Computed values

When Li2CaMgBr4Cl2 in P1 is calculated with HSE06 (remark: doubtful: it includes the strain energy of another functional's geometry), the alloy formation enthalpy from the R3 parent compounds Li₂CaMgCl₆ and Li₂CaMgBr₆ is 3.454 meV atom⁻¹.